* ScGa2AlN4 in P3m1, trigonal, at 16 GPa: PBE unit cell dimension a 3.179 angstrom, c 10.26 angstrom, ρ_calc 4.946 g/cc, mean nearest-neighbour (NN) spacing 1.912 angstrom, minimum first-shell distance around Al 1.844 angstrom, longest center-to-vertex distance in the Al coordination polyhedron 1.905 angstrom
* Cd6SeSTe4 in P3, trigonal, +2.4% [1-100] uniaxial strain: LDA volume 30.7 A^3/atom
* Ga3InAlN5 in Cm, monoclinic: r2SCAN volume 10.5 A^3/atom
* alpha-gallia, at 6 GPa: revPBE calculated lowest direct band-gap energy E_dir 2.602 eV [experiment: Ga2O3 (α (corundum), R-3c) at ambient pressure: smallest direct gap 5.3 eV]